Computed values

| Crystal | Case | Method | Remark | Peak cross-section of the O K-edge absorption (1st of 3 peaks) [Mb] | Peak cross-section of the O K-edge absorption (2nd of 3 peaks) [Mb] | Peak cross-section of the O K-edge absorption (3rd of 3 peaks) [Mb] |
|---|---|---|---|---|---|---|
| amorphous InGaZnO4 | O atom (of a hydroxyl; neighbours Ga at 1.95 Å (which has 4 O), In at 2.24 Å (6 O), In at 2.57 Å (5 O); H at 0.969 Å; 0.97 Å from the defect) at interstitial H (charge +1; as a hydroxyl; nearest metals Ga at 2.5 Å, In at 2.6 Å, In at 2.8 Å, Zn at 2.8 Å and Ga at 2.8 Å), 1 eV broadening, energy scale calibrated to ZnO's measured peak | LAK with a full core hole on r2SCAN geometries | not checked against measurements; a learned potential made the glass | 1.72 | 1.02 | 0.46 |